crystal; case; method; remark; result
wurtzite AlN with Be on 8.33% of the cation sites and Hf on 8.33% of the cation sites; stress-free, one quasi-random Al40Be4Hf4N48 cell, single domain; r2SCAN+rVV10; this method missed its lab check; "piezoelectric constant d33 8.3 pm/V; piezoelectric constant d31 -3.3 pm/V; piezoelectric constant d15 -2.4 pm/V; piezoelectric constant d33,f of a clamped film (along c) 5.79 pm/V"
Pca2₁ ZrO2 with 12.5% Fe on cation sites, compensated by vacancies on 3.12% of O sites; stress-free, one quasi-random Zr28Fe4O62 cell, single domain, axis 1 the long one and 3 along the polarization as counted from fluorite; DFT-HSE06; "not checked against measurements; the polar phase is strongly distorted"; "piezoelectric constant d33 -1.8 pm/V; piezoelectric constant d31 -3.6 pm/V; piezoelectric constant d32 -3.1 pm/V; piezoelectric constant d15 -3.4 pm/V; piezoelectric constant d24 8.1 pm/V; piezoelectric constant d33,f of a clamped film (along c) -3.66 pm/V"